Simulation summary

Calculations on Bi1 Ni2 S1 [I-42d] with r²SCAN yield a NN Ni–S separation of 2.10 angstrom and a NN Ni–Bi separation of 2.71 angstrom.
Calculations on Fe1 Nb5 [P4/mmm] with r²SCAN yield a NN Nb–Fe separation of 2.74 angstrom and a nearest-neighbour Nb–Nb distance of 2.83 angstrom.
Calculations on Fe2Co [P-3m1] with r²SCAN yield a NN Fe–Co separation of 2.45 angstrom.
Calculations on Ag1 Au1 K2 O4 [Amm2] with r²SCAN yield a NN Ag–O separation of 2.00 angstrom, a NN Au–O separation of 2.01 angstrom and a NN K–O separation of 2.66 angstrom.
Calculations on C1 Zn1 Zr3 [Cmmm] with r²SCAN yield a NN Zr–C separation of 2.27 angstrom and a NN Zr–Zn separation of 2.89 angstrom.
With r²SCAN, we obtain for Nb2RuIr3 [Cmmm] a NN Nb–Ir separation of 2.69 angstrom and a NN Nb–Ru separation of 2.69 angstrom.
With r²SCAN, we obtain for ordered Ba₁.₅Sr₀.₅Mg [P4mm] a NN Sr–Mg separation of 3.65 angstrom and a NN Ba–Mg separation of 3.75 angstrom.
Calculations on Na2MgZnBi2 [Ibam] with r²SCAN+rVV10 yield a NN Zn–Bi separation of 2.86 angstrom, a NN Mg–Bi separation of 2.93 angstrom and a NN Na–Bi separation of 3.24 angstrom.
Calculations on ErMo6Se8 [R-3] with r²SCAN yield a NN Mo–Se separation of 2.52 angstrom and a NN Er–Se separation of 2.77 angstrom.
Calculations on Mo2 Ni3 Si1 [Amm2] with r²SCAN yield a NN Ni–Si separation of 2.24 angstrom, a nearest-neighbour Ni–Ni distance of 2.31 angstrom and a NN Mo–Ni separation of 2.69 angstrom.
Calculations on VMo2Al [P42/mmc] with r²SCAN yield a nearest-neighbour V–V distance of 2.42 angstrom, a nearest-neighbour Mo–Mo distance of 2.44 angstrom and a NN Mo–Al separation of 2.71 angstrom.
With r²SCAN, we obtain for As1 Co2 [P-62m] a NN Co–As separation of 2.23 angstrom.
Calculations on KNiU2S4 [Cmcm] with r²SCAN yield a NN Ni–S separation of 2.26 angstrom, a NN U–S separation of 2.67 angstrom and a NN K–S separation of 3.14 angstrom.
Calculations on Ca2MgSbO6 [P21/c] with r²SCAN yield a NN Sb–O separation of 1.97 angstrom, a NN Mg–O separation of 2.06 angstrom and a NN Ca–O separation of 2.35 angstrom.
With r²SCAN+U, we obtain for NaBa2PuO6 [Fm-3m] a NN Pu–O separation of 1.99 angstrom, a NN Na–O separation of 2.27 angstrom and a NN Ba–O separation of 3.02 angstrom.
Calculations on Co2 Ge1 Zr1 [Fm-3m] with r²SCAN yield a NN Co–Ge separation of 2.61 angstrom and a NN Co–Zr separation of 2.61 angstrom.
Calculations on KNaSnF6 [P312] with r²SCAN yield a NN Sn–F separation of 1.98 angstrom, a NN Na–F separation of 2.29 angstrom and a NN K–F separation of 2.67 angstrom.
Calculations on Ni1 P1 S1 [Pmn2₁] with r²SCAN yield a NN P–S separation of 2.13 angstrom and a NN Ni–P separation of 2.27 angstrom.
Calculations on ordered Hf₀.₉₃₇₅Zr₀.₀₆₂₅ [P-6m2] with r²SCAN yield a nearest-neighbour Hf–Hf distance of 3.12 angstrom and a NN Hf–Zr separation of 3.14 angstrom.
Calculations on Cu2 Ni1 Sn1 [Pmmn] with r²SCAN yield a nearest-neighbour Cu–Cu distance of 2.55 angstrom and a NN Ni–Sn separation of 2.62 angstrom.
With r²SCAN+rVV10, we obtain for Cs1 Mg1 Se3 Y1 [Cmcm] a NN Mg–Se separation of 2.52 angstrom, a NN Y–Se separation of 2.89 angstrom and a NN Cs–Se separation of 3.62 angstrom.
With r²SCAN, we obtain for Co2 S3 Sn3 [R-3] a NN Co–S separation of 2.25 angstrom and a NN Co–Sn separation of 2.47 angstrom.
Calculations on Fr₄CmO₄ [C2/m] with r²SCAN+rVV10 yield a minimum Cm–O interatomic distance of 2.09 angstrom and a NN Fr–O separation of 2.77 angstrom.
Calculations on Al7 Sc1 [Fm-3m] with r²SCAN yield a nearest-neighbour Al–Al distance of 2.87 angstrom and a NN Sc–Al separation of 2.87 angstrom.